Calculated properties

monoclinic La5Ta2O12 [C2/m] | DFT-r2SCAN | enthalpy of formation -3.56 eV per atom
rhombohedral HfZr2S6 [R-3] | DFT-r2SCAN (remark: doubtful: it includes the strain energy of another functional's geometry) | enthalpy of formation -1.83 eV per atom
rhombohedral CdAl4P4S [R3m] | MACE-MPA-0 (machine-learned potential) | enthalpy of formation -0.62 eV per atom
cubic Pd7Zn [Fm-3m] | MS2 | enthalpy of formation -0.17 eV per atom